Simulation summary

| Compound | Space group | System | Theory | Result |
|---|---|---|---|---|
| In2Si2O7 | P21/c | on the lattice of Y2Si2O7 | r²SCAN | average nearest-neighbour interatomic distance 1.742 Å; mean In-site bond distance (CN = 6) 2.252 Å |
| Zr4RhGa | P4/mcc | on the lattice of Zr4CoGa | r²SCAN | average nearest-neighbour interatomic distance 2.765 Å; mean Rh-site bond distance (CN = 10) 2.772 Å |
| RbNaMnH6 | F-43m | on the lattice of KNaMnH6 | GGA-PBEsol | average nearest-neighbour interatomic distance 1.883 Å; mean Rb-site bond distance (CN = 12) 2.744 Å |
| Cu6Sn | R-3m | +2.25% biaxial strain in the (10-10) plane, other dimensions held | r²SCAN | average nearest-neighbour interatomic distance 2.484 Å; min. Sn–1NN distance 2.636 Å; longest Sn bond length in the first coordination shell 2.671 Å |
| Rb2SiH6 | Fm-3m | on the lattice of Cs2SiH6 | HSE | average nearest-neighbour interatomic distance 1.936 Å; mean Rb-site bond distance (CN = 12) 3.063 Å |
| CeIr3 | R-3m | +1.6% uniaxial strain along [11-20], other dimensions held | r²SCAN | average nearest-neighbour interatomic distance 2.756 Å; min. Ir–1NN distance 2.652 Å; longest Ir bond length in the first coordination shell 3.472 Å |
| HfZrS2Te2 | - | atomically thin sheet, +1.5% uniaxial strain in its plane, at right angles to a shortest lattice vector, other dimensions held | r²SCAN | average nearest-neighbour interatomic distance 2.664 Å; out-of-plane distance between the outermost atoms 3.732 Å; min. S–1NN distance 2.543 Å; longest S bond length in the first coordination shell 2.589 Å |
| C3H5N9 | P-1 | +2% biaxial strain in the (001) plane, other dimensions held | HSE06+D3 | average nearest-neighbour interatomic distance 1.186 Å; min. N–1NN distance 1.016 Å; longest N bond length in the first coordination shell 1.439 Å |
| BaCdCu2P2 | P-3m1 | on the lattice of BaMgCu2P2 | r²SCAN | average nearest-neighbour interatomic distance 2.570 Å; mean Cd-site bond distance (CN = 12) 2.843 Å |
| NaLaZr2O6 | P4/mmm | on the lattice of NaLaPb2O6 | r²SCAN | average nearest-neighbour interatomic distance 2.270 Å; mean Zr-site bond distance (CN = 6) 2.124 Å |
| Ti3Ru4Ge4 | Immm | on the lattice of Hf3Ru4Ge4 | r²SCAN | average nearest-neighbour interatomic distance 2.535 Å; mean first-shell distance ⟨R⟩ for the Ti site 2.898 Å |
| Ge8SiC7 | P3m1 | +1.6% biaxial strain in the (0001) plane, other dimensions held | r2SCAN+rVV10 | average nearest-neighbour interatomic distance 1.897 Å; min. C–1NN distance 1.569 Å; longest C bond length in the first coordination shell 1.975 Å |
| HfZr2Ni4As4 | Pm | on the lattice of HfZr2Pd4As4 | r²SCAN | average nearest-neighbour interatomic distance 2.545 Å; mean first-shell distance ⟨R⟩ for the Ni site 2.752 Å |
| PbLa2Nb2O9 | I4/mmm | on the lattice of BaLa2Nb2O9 | HSE | average nearest-neighbour interatomic distance 2.115 Å; mean Pb-site bond distance (CN = 12) 2.802 Å |
| Ba2HfSTe2Se | Immm | +1.6% biaxial strain in the (010) plane, other dimensions held | HSE | average nearest-neighbour interatomic distance 2.917 Å; min. S–1NN distance 2.522 Å; longest S bond length in the first coordination shell 2.522 Å |
| Ir2Ni4Al2C | P4/mmm | on the lattice of Ir2Ni4In2C | r²SCAN | average nearest-neighbour interatomic distance 2.238 Å; mean Al-site bond distance (CN = 12) 2.743 Å |
| TlCuTiSe3 | P21/m | on the lattice of TlCuTiTe3 | HSE | average nearest-neighbour interatomic distance 2.608 Å; mean first-shell distance ⟨R⟩ for the Se site 2.594 Å |
| K2ScH5 | P4/mmm | on the lattice of K2AlH5 | HSE | average nearest-neighbour interatomic distance 2.114 Å; mean Sc-site bond distance (CN = 6) 1.901 Å |
| Nb3GaN | Cmcm | +1.6% biaxial strain in the (001) plane, other dimensions held | r²SCAN | average nearest-neighbour interatomic distance 2.289 Å; min. Nb–1NN distance 2.143 Å; longest Nb bond length in the first coordination shell 2.235 Å |
| CdGe2 | R-3m | on the lattice of MgGe2 | GGA-PBEsol | average nearest-neighbour interatomic distance 2.652 Å; mean Cd-site bond distance (CN = 8) 2.872 Å |
| PdNb2Te6 | C2/m | -4.5% uniaxial strain along [010], other dimensions held | r2SCAN+rVV10 | average nearest-neighbour interatomic distance 2.712 Å; min. Pd–1NN distance 2.626 Å; longest Pd bond length in the first coordination shell 2.646 Å |
| SnCd5Se3TeS2 | Cm | +4.5% shear strain between [010] and [100] | r²SCAN | average nearest-neighbour interatomic distance 2.759 Å; min. Sn–1NN distance 2.807 Å; longest Sn bond length in the first coordination shell 3.019 Å |
| NbPtIn | P-62m | on the lattice of ZrPtIn | GGA-PBEsol | average nearest-neighbour interatomic distance 2.775 Å; mean Nb-site bond distance (CN = 11) 3.026 Å |
| cubic InP | F-43m | +2.25% shear strain between [001] and [110] | HSE | average nearest-neighbour interatomic distance 2.546 Å; min. P–1NN distance 2.546 Å; longest P bond length in the first coordination shell 2.564 Å |